At the HSE06-D3(BJ)//r2SCAN+rVV10 level, the reaction O-H* + SiMe(NMe2)3 → O-SiMe(NMe2)2* + HNMe2 (SiMe(NMe2)3 = tris(dimethylamino)(methyl)silane) on a-HfO2 with a surface OH coverage of 6.7 per nm² (surface cell area 1.19 nm²) (remark: r2SCAN+rVV10 missed its lab check on barriers; one patch of a glass that a learned potential made) shows a ΔE‡ (from the adsorbed state) of 1.13 eV and an E_TS − E(separated reactants) of -0.21 eV. According to transition-state theory on r2SCAN+rVV10, the reaction O-H* + MoO2Cl2 → O-MoO2Cl* + HCl at a full inhibitor layer of trimethoxy(propyl)silane (bound by Si(nPr)(OMe)3 + H* → SiC5H13O2* + CH4O; 1.8 per nm²), less one molecule per cell, on TiN(111) ending in a complete oxygen layer at the would-be nitrogen sites, with every third O atom bonded to H (10 Pa gas pressure, 1.62 nm² cell) (remark: not checked against measurements; from a constrained structure, not a true saddle; the products lie above the transition state; with estimated vibrations) has a log10 of the net rate per site in s⁻¹ at 250 °C, for this reaction in the absence of competing ones of 4.2, a log10 of the net rate per site in s⁻¹ at 400 °C, for this reaction in the absence of competing ones of 4.1 and a log10 of the net rate per site in s⁻¹ at 550 °C, for this reaction in the absence of competing ones of 4.0. According to ωB97X-D3(BJ), gaseous Fe(CO)4(PH3) (name: tetracarbonyl(phosphine)iron) has a ZPE correction of 1.731 eV. At the PBEsol on HSE06 geometries level, the mean line of the regular Si atoms inside the amorphous SiO2 in a stack of relaxed-Si0.5Ge0.5(001)/SiO2 heterostructure (remark: one small model of the interface; the alloy is an ordered stand-in; the frozen core made Si's shifts 12% too large in test molecules) shows a standard deviation of the site-resolved initial-state Si 2p XPS shifts of 0.20 eV.